| formula | space group | theory | remark | enthalpy of mixing ΔH_mix from the R3m end members Cd₃Hg₂SeTe₄ and Cd₃Zn₂SeTe₄ [meV/atom] |
|---|---|---|---|---|
| Cd6Zn3HgSe2Te8 | Pm | PBEsol+D3(BJ) | doubtful: it includes the strain energy of another functional's geometry | 0.382 |